Simulation summary

Task: estimate the DFT (PBEsol) result for GdOH (R-3m) ((0001) in-plane biaxial strain of +3%, no out-of-plane cell relaxation).
Answer: ⟨d$_{NN}$⟩ 2.334 Å, d$_{min}$(O–first shell) 2.308 Å and longest O bond length in the first coordination shell 2.319 Å

Q: What does PET-MAD-S 1.6 (machine-learned potential) give for SnAg$_{2}$SbSe$_{4}$ (P2/m) (biaxially strained by -2.4% in the (001) plane)?
A: The strain energy E$_{s}$ is 6.473 meV atom⁻¹ and the mean biaxial stress (tension positive) is -1.892 GPa.

Task: estimate the HSE12s result for MgAg2ZrSe4 (I-4).
Answer: computed energy gap 2.7 eV

Q: What does HSE06 hybrid DFT give for germanium diselenide (I-42d) (biaxially strained by +1.6% in the (001) plane)?
A: The computed energy gap is 2.7 eV.
In experiments on unstrained GeSe2 (amorphous), the optical gap is 2.2 eV (optical absorption).